Simulation summary

At the perturbation theory (r2SCAN) level, CdGaSbS [R3m] (temperature: 300, bands: hse06, carriers: electrons, doping: 18) shows an ε_∞ (AMSET input) of 9.3.
At the perturbation theory (r2SCAN) level, Na2ZrS3 [C2/m] shows an ε_∞ (AMSET input) of 5.6.
At the perturbation theory (r2SCAN) level, SrLa2O4 (strontium lanthanum oxide) [Fd-3m] shows an ε_∞ (AMSET input) of 3.6.
At the perturbation theory (r2SCAN) level, ordered Mg0.4Cd0.2Zn0.4Se [Imm2] shows an ε_∞ (AMSET input) of 5.4.
At the perturbation theory (r2SCAN) level, In7GaP8 [F-43m] shows an ε_∞ (AMSET input) of 9.7.
At the perturbation theory (r2SCAN) level, RbLiTe (rubidium lithium telluride) [P4/nmm] shows an ε_∞ (AMSET input) of 4.1.
According to perturbation theory (r2SCAN), ZnBeTe2 (zinc beryllium telluride) [I-42d] (temperature: 900, bands: hse06, carriers: electrons, doping: 19) has an ε_∞ (AMSET input) of 7.4.
At the perturbation theory (r2SCAN) level, SrCaSi (strontium calcium silicide) [Pnma] shows an ε_∞ (AMSET input) of 12.2.
According to perturbation theory (r2SCAN), ZnGeAsP [Cc] (temperature: 600, bands: hse06, carriers: electrons, doping: 19) has an ε_∞ (AMSET input) of 11.8.
At the perturbation theory (r2SCAN) level, TaBO4 [I41/amd] shows an ε_∞ (AMSET input) of 4.8.
At the perturbation theory (r2SCAN) level, arsenopyrite-type RuSbTe shows an ε_∞ (AMSET input) of 18.4.
At the perturbation theory (r2SCAN) level, ordered ZnSe0.75S0.25 [R3m] shows an ε_∞ (AMSET input) of 6.1.
At the perturbation theory (r2SCAN) level, Sc3InSe6 (scandium indium selenide) [R3] shows an ε_∞ (AMSET input) of 9.2.
According to perturbation theory (r2SCAN), Ag2CdGeTe4 [I-4] has an ε_∞ (AMSET input) of 11.7.
According to perturbation theory (r2SCAN), ordered CuGa0.5Al0.5SeS [C2] has an ε_∞ (AMSET input) of 7.3.
According to perturbation theory (r2SCAN), KLiTe (potassium lithium telluride) [P4/nmm] has an ε_∞ (AMSET input) of 4.1.
According to perturbation theory (r2SCAN), Ga4SnO8 (gallium tin oxide) [C2/m] has an ε_∞ (AMSET input) of 3.6.
According to perturbation theory (r2SCAN), LaZnPO [P4/nmm] has an ε_∞ (AMSET input) of 8.2.
According to perturbation theory (r2SCAN+U), Sr3Ga2P4 (strontium gallium phosphide) [C2/c] has an ε_∞ (AMSET input) of 8.2.
At the perturbation theory (r2SCAN) level, Mg2Ge2As3P [C2] (temperature: 600, bands: hse06, carriers: holes, doping: 19) shows an ε_∞ (AMSET input) of 9.6.
At the perturbation theory (r2SCAN) level, Ba3In2P4 (barium indium phosphide) [C2/c] shows an ε_∞ (AMSET input) of 8.5.
According to perturbation theory (r2SCAN), Ba4PdO6 (barium palladium oxide) [R-3c] has an ε_∞ (AMSET input) of 4.8.
According to perturbation theory (r2SCAN), SrSnI4 (strontium tin iodide) [C2/m] has an ε_∞ (AMSET input) of 4.6.
According to perturbation theory (r2SCAN), BaCu2SnSe4 (barium copper tin selenide) [Ama2] has an ε_∞ (AMSET input) of 8.7.
According to perturbation theory (r2SCAN), IrTe6Cl3 [R-3c] has an ε_∞ (AMSET input) of 8.7.
According to perturbation theory (r2SCAN), K2PbIn2O6 (potassium lead indium oxide) [C2/m] has an ε_∞ (AMSET input) of 3.6.
At the perturbation theory (r2SCAN) level, ordered ZnTe0.8S0.2 [I-4] (temperature: 900, bands: hse06, carriers: electrons, doping: 19) shows an ε_∞ (AMSET input) of 7.5.
According to perturbation theory (r2SCAN), Mg4TiN4 [Cmcm] (temperature: 900, bands: hse06, carriers: holes, doping: 19) has an ε_∞ (AMSET input) of 5.2.
According to perturbation theory (r2SCAN), Y3AlS6 (yttrium aluminum sulfide) [Cmc2_1] has an ε_∞ (AMSET input) of 5.7.
According to perturbation theory (r2SCAN), stannite CuZn2GaSe4 (temperature: 600, bands: hse06, carriers: holes, doping: 19) has an ε_∞ (AMSET input) of 7.7.
According to perturbation theory (r2SCAN), Bi3ScS6 [P21/m] (temperature: 900, bands: hse06, carriers: holes, doping: 19) has an ε_∞ (AMSET input) of 11.6.
According to perturbation theory (r2SCAN), ordered CdTe0.25Se0.75 [I-42m] (temperature: 300, bands: hse06, carriers: electrons, doping: 19) has an ε_∞ (AMSET input) of 6.8.